Calculated properties

La3Pt2CuIn3(10-10) (#189) (film 6.7 angstroms in thickness) was studied in HSE06 hybrid DFT, where its vacuum work function equals 2.61 eV.